When the reaction O-H* + Ru(EtCp)2 → O-Ru(EtCp)* + EtCpH (Ru(EtCp)2 = bis(ethylcyclopentadienyl)ruthenium) at a full inhibitor layer of (tert-butyl)(dimethylamino)dimethylsilane (bound by SiMe2(tBu)(NMe2) + H* → SiC6H15* + C2H7N; 2.1 per nm²), less one molecule per cell, on amorphous SiO2 with 4.1 OH per nm² (1.45 nm² cell, gas at 10 Pa) is calculated with transition-state theory on optB88-vdW//r²SCAN+rVV10 (remark: not checked against measurements; a higher saddle may lie on the way; an unconfirmed saddle; one patch of a glass that a learned potential made; the slab has a lower form; with estimated vibrations), the Arrhenius activation energy of the reaction from the adsorbed state (250 °C) is 2.37 eV, the log10 of the rate constant of the reaction from the adsorbed state in s⁻¹ (250 °C) is -11.8, the log10 of the reverse rate constant in s⁻¹ (250 °C) is 8.4 and the log10 of the reaction probability per collision (250 °C) is -19.1. We ran transition-state theory on HSE06-D3(BJ)//r²SCAN+rVV10 on the reaction C4H7O2* + H2 → nPrCOOH + H* at a full inhibitor layer of butanoic acid (bound by nPrCOOH + OH* → C4H7O2* + H2O; 4.5 per nm²) on amorphous Al2O3 surface bearing 7.2 OH groups per nm² (supercell area 1.11 nm², p_gas = 10 Pa) (remark: r2SCAN+rVV10 missed its lab check on layers' densities and losses; a higher saddle may lie on the way; one patch of a glass that a learned potential made; the reference surface relaxed to a lower form; the slab has a lower form) and found that its Arrhenius activation energy of the reaction from the adsorbed state (250 °C) is 1.82 eV, its log10 of the rate constant of the reaction from the adsorbed state in s⁻¹ (250 °C) is -6.1, its log10 of the reverse rate constant in s⁻¹ (250 °C) is 7.7 and its log10 of the reaction probability per collision (250 °C) is -19.9. We ran transition-state theory on rev-vdW-DF2//r²SCAN+rVV10 on the reaction LaCp3 → C15H14La* + H* (by C-H scission, on the surface's metal atoms; LaCp3 = tris(cyclopentadienyl)lanthanum) on clean (100) surface of TiN (supercell area 1.16 nm², p_gas = 10 Pa) (remark: this method missed its lab check on sticking probabilities) and found that its Arrhenius activation energy of the reaction from the adsorbed state (250 °C) is 1.03 eV, its log10 of the rate constant of the reaction from the adsorbed state in s⁻¹ (250 °C) is 3.7, its log10 of the reverse rate constant in s⁻¹ (250 °C) is 3.4 and its log10 of the reaction probability per collision (250 °C) is -6.0. We ran transition-state theory on optB88-vdW//r²SCAN+rVV10 on the reaction Hf(NMe2)4 → C8H23HfN4* + H* (by C-H scission, on the surface's metal atoms; Hf(NMe2)4 = tetrakis(dimethylamido)hafnium) at a full inhibitor layer of ethanol (bound by EtOH → C2H5O* + ½ H2; 7.8 per nm²), less one molecule per cell, on bare TaN(100) (cubic, distorted) (supercell area 1.54 nm², p_gas = 10 Pa) (remark: not checked against measurements; its electronic state is in doubt; the ideal slab's distortion is peculiar to this cell; with estimated vibrations) and found that its Arrhenius activation energy of the reaction from the adsorbed state (250 °C) is 2.33 eV, its log10 of the rate constant of the reaction from the adsorbed state in s⁻¹ (250 °C) is -15.9 and its log10 of the reaction probability per collision (250 °C) is -27.4. When the reaction [C3H3N2]H* + Hf(NMe2)4 → [C3H3N2]Hf(NMe2)3* + HNMe2 (Hf(NMe2)4 = tetrakis(dimethylamido)hafnium) at a full inhibitor layer of imidazole (bound by imidazole + OH* → C3H3N2* + H2O; 3.3 per nm²), less one molecule per cell, on amorphous HfO2 surface bearing 6.7 OH groups per nm² (supercell area 1.19 nm², p_gas = 10 Pa) is calculated with transition-state theory on HSE06-D3(BJ)//r²SCAN+rVV10 (remark: not checked against measurements; an unconfirmed saddle; one patch of a glass that a learned potential made; other bonds change too; with estimated vibrations), the Arrhenius activation energy of the reaction from the adsorbed state (250 °C) is 0.20 eV, the log10 of the rate constant of the reaction from the adsorbed state in s⁻¹ (250 °C) is 8.8, the log10 of the reverse rate constant in s⁻¹ (250 °C) is 8.7 and the log10 of the reaction probability per collision (250 °C) is 0.0. We ran transition-state theory on optB88-vdW//r²SCAN+rVV10 on the reaction MoOCl3* + H2 → MoHOCl2* + HCl on amorphous TiO2 surface of 4.1 OH/nm² carrying the O-MoOCl3* product of the MoOCl4 step O-H* + MoOCl4 → O-MoOCl3* + HCl (supercell area 1.46 nm², p_gas = 10 Pa) (remark: not checked against measurements; an unconfirmed saddle; one patch of a glass that a learned potential made; with estimated vibrations) and found that its Arrhenius activation energy of the reaction from the adsorbed state (250 °C) is 0.75 eV, its log10 of the rate constant of the reaction from the adsorbed state in s⁻¹ (250 °C) is 4.2, its log10 of the reverse rate constant in s⁻¹ (250 °C) is 12.2 and its log10 of the reaction probability per collision (250 °C) is -9.5. We ran transition-state theory on rev-vdW-DF2//r²SCAN+rVV10 on the reaction MoO2Cl2 → MoOCl2* + O* at a full inhibitor layer of ethanol (bound by EtOH → C2H5O* + ½ H2; 6.7 per nm²), less one molecule per cell, on bare W(110) (1.48 nm² cell, gas at 10 Pa) (remark: not checked against measurements; from a constrained structure, not a true saddle; the adsorbed precursor is ionized, so this holds only at about one per cell; the reference layer relaxed to a lower form; the top may be a constrained point on the way into the layer; the top of the way in, as none of the reaction's own was located; with estimated vibrations) and found that its Arrhenius activation energy of the reaction from the adsorbed state (400 °C) is 0.06 eV and its log10 of the rate constant of the reaction from the adsorbed state in s⁻¹ (400 °C) is 11.7. When the reaction CoCp2 → C10H9Co* + H* (by C-H scission; CoCp2 = bis(cyclopentadienyl)cobalt) at a full inhibitor layer of acetic acid (bound by AcOH → C2H3O2* + ½ H2; 7.6 per nm²), less one molecule per cell, on bare Ru(0001) slab (supercell area 1.57 nm², p_gas = 10 Pa) is calculated with transition-state theory on optB88-vdW//r²SCAN+rVV10 (remark: not checked against measurements; with estimated vibrations), the Arrhenius activation energy of the reaction from the adsorbed state (250 °C) is 2.06 eV, the log10 of the rate constant of the reaction from the adsorbed state in s⁻¹ (250 °C) is -8.1, the log10 of the reverse rate constant in s⁻¹ (250 °C) is 13.0 and the log10 of the reaction probability per collision (250 °C) is -20.6. When the reaction RuO4 → RuO4* (between the inhibitors) at a full inhibitor layer of butyltrihydroxysilane (bound by Si(nBu)(OH)3 → SiC4H11O3* + ½ H2; 5.4 per nm²), less one molecule per cell, on bare Cu(111) slab (supercell area 1.48 nm², p_gas = 10 Pa) is calculated with transition-state theory on r²SCAN+rVV10 (remark: not checked against measurements; from a constrained structure, not a true saddle; the inhibitors move aside, over an unknown barrier; the reference layer relaxed to a lower form; the top may be a constrained point on the way into the layer; with estimated vibrations), the Arrhenius activation energy of the reaction from the adsorbed state (250 °C) is 0.23 eV, the log10 of the prefactor of the reaction from the adsorbed state in s⁻¹ (250 °C) is 11.9, the log10 of the rate constant of the reaction from the adsorbed state in s⁻¹ (250 °C) is 9.6, the log10 of the reverse rate constant in s⁻¹ (250 °C) is -3.2 and the log10 of the reaction probability per collision (250 °C) is 0.0. When the reaction [C8H17O3P]H* + HfCp(NMe2)3 → [C8H17O3P]Hf(C5H5)(NMe2)2* + HNMe2 (HfCp(NMe2)3 = (cyclopentadienyl)tris(dimethylamido)hafnium) at a full inhibitor layer of octylphosphonic acid (bound by OctPO3H2 + NH2* → PC8H18O3* + NH3; 4.3 per nm²), less one molecule per cell, on a-Si3N4 surface bearing 4.3 NH2 groups and 4.3 NH groups per nm² (supercell area 1.16 nm², p_gas = 10 Pa) is calculated with transition-state theory on HSE06-D3(BJ)//r²SCAN+rVV10 (remark: not checked against measurements; its edge-sharing tetrahedra may be unusually reactive; one patch of a glass that a learned potential made; the reference layer relaxed to a lower form; the slab has a lower form; with estimated vibrations), the Arrhenius activation energy of the reaction from the adsorbed state (250 °C) is 1.88 eV, the log10 of the rate constant of the reaction from the adsorbed state in s⁻¹ (250 °C) is -9.2, the log10 of the reverse rate constant in s⁻¹ (250 °C) is -3.7, the Arrhenius activation energy of desorption of the gaseous product (250 °C) is 0.63 eV, the log10 of the rate constant of desorption of the gaseous product in s⁻¹ (250 °C) is 12.3 and the log10 of the reaction probability per collision (250 °C) is -22.7. When the reaction Si-H* + Ru(EtCp)2 → Si-Ru(EtCp)* + EtCpH (Ru(EtCp)2 = bis(ethylcyclopentadienyl)ruthenium) at a full inhibitor layer of butanethiol (bound by BuSH + NH2* → C4H9S* + NH3; 3.4 per nm²) on 2×1 reconstruction of Si(100) with one NH2 and one H coadsorbed on each dimer and NH2 at the same end of every dimer in a row (supercell area 1.18 nm², p_gas = 10 Pa) is calculated with transition-state theory on rev-vdW-DF2//r²SCAN+rVV10 (remark: not checked against measurements; with estimated vibrations), the Arrhenius activation energy of the reaction from the adsorbed state (250 °C) is 2.45 eV, the log10 of the rate constant of the reaction from the adsorbed state in s⁻¹ (250 °C) is -12.5, the log10 of the reverse rate constant in s⁻¹ (250 °C) is 11.6 and the log10 of the reaction probability per collision (250 °C) is -25.9. We ran transition-state theory on optB88-vdW//r²SCAN+rVV10 on the reaction Ru(cymene)(chd) → Ru(chd)* + cymene* (Ru(cymene)(chd) = (1,3-cyclohexadiene)(p-cymene)ruthenium) on bare Pt(111) slab (supercell area 1.07 nm², p_gas = 10 Pa) (remark: r2SCAN+rVV10 missed its lab check on sticking probabilities; crowded by its periodic images; from a constrained structure, not a true saddle; its electronic state is in doubt; the adsorbed molecule has a nearly broken bond; with estimated vibrations) and found that its Arrhenius activation energy of the reaction from the adsorbed state (250 °C) is 0.35 eV, its log10 of the rate constant of the reaction from the adsorbed state in s⁻¹ (250 °C) is 9.2 and its log10 of the forward rate per site in s⁻¹, ignoring the reverse reaction (250 °C) is 4.1.